BEEF-vdW gives AlB2-type NbB2 (P6/mmm) a lattice constant a of 3.109 Å and a lattice constant c of 3.329 Å. In the lab, NbB2 (P6/mmm) shows a = 3.086, c = 3.306 Å (AlB2 type, X-ray diffraction). BLYP predicts that antifluorite dimagnesium stannide (Fm-3m) has an elastic constant C33 of 66.7 GPa, an elastic constant C44 of 30.1 GPa and an elastic constant C66 of 30.1 GPa. Measurements on it find a C44 of 36.6 GPa.